Computed values

When the (010) surface of ScCoP (Pnma) (7.4 Å film) is calculated with r²SCAN+rVV10, the electron affinity is 3.98 eV. When the (100) surface of Al3PAs2 (C2) (17.8 Å film) is calculated with r²SCAN, the electron affinity is 4.34 eV. When the (010) face of Cd2HgTe3 (Cc) (20.7-Å-thick slab) is calculated with GGA-PBEsol, the electron affinity is 4.46 eV. We ran r²SCAN+rVV10 on a 2D slab of Bi2I2SSe (Pm) (2L) (remark: doubtful) and found that its electron affinity is 4.44 eV. We ran r²SCAN on the (010) face of AlBiCa2O6 (P2_1/c) (11.1-Å-thick slab) and found that its electron affinity is 5.21 eV. When the (010) surface of Rb2Cu2HfTe4 (C2/m) (8.3 Å film) is calculated with HSE, the electron affinity is 2.52 eV. We ran GGA-PBEsol on the (110) face of Cl2FRb (P4/mmm) (16.8-Å-thick slab) and found that its electron affinity is 3.84 eV. When the (101) face of Sb2Sr2Te (I4/mmm) (8.3-Å-thick slab) is calculated with GGA-PBEsol, the electron affinity is 2.53 eV. When a neutral Sb-on-Te antisite (6-fold site) in a sheet of Bi2Sb2Se3Te3 (20-atom cell) is calculated with TASK, the electron affinity is 4.97 eV. When a (001) thin film of strontium sulphide (~15 Å thick, outermost Sr replaced by Zn) is calculated with GGA-PBEsol, the electron affinity is 6.25 eV. When the (010) face of MgSe2Zn (Pmc2_1) (7.1-Å-thick slab) is calculated with HSE, the electron affinity is 3.23 eV. We ran HISS on a neutral Hf-on-Ti antisite in a sheet of Hf2TiSe6 (36-atom cell) and found that its electron affinity is 4.98 eV. We ran rVV10 on a 2D slab of SSeSi (P2_1/c) (1-layer) and found that its electron affinity is 3.50 eV. When the (110) face of PbSr3Te4 (P4/mmm) (6.6-Å-thick slab) is calculated with r²SCAN, the electron affinity is 2.69 eV. We ran HSE06+D3 on a sheet of CdSbO2F (P21/m) (2 layers) and found that its electron affinity is 3.71 eV. We ran HSE06+D3 on a sheet of TiS2I2 (C2/m) (1 layer) and found that its electron affinity is 4.62 eV. We ran SCAN on a 2D slab of CoITe (P2_1/m) (1-layer) and found that its electron affinity is 4.15 eV. We ran GGA-PBEsol on Te substituting for Br in a sheet of Sr2SeBr2 (1 in 14) and found that its electron affinity is 5.89 eV. We ran HSE on the (100) surface of NdSeF (P4/nmm) (4.0 Å film) and found that its electron affinity is 3.69 eV. When the (001) face of Pb5S4Te (Immm) (10.6-Å-thick slab) is calculated with r²SCAN, the electron affinity is 4.40 eV. When the (110) face of Ba2Se3 (I4_1md) (10.7-Å-thick slab) is calculated with GGA-PBEsol, the electron affinity is 3.74 eV. We ran GGA-PBEsol on a 2D slab of germanium monotelluride and found that its electron affinity is 3.87 eV. We ran HISS on the (010) face of FH2ORb (Pnma) (6.2-Å-thick slab) and found that its electron affinity is 0.83 eV. We ran r²SCAN+rVV10 on a 2D slab of BrHIY (P6_3mc) (2L) (remark: doubtful) and found that its electron affinity is 2.55 eV.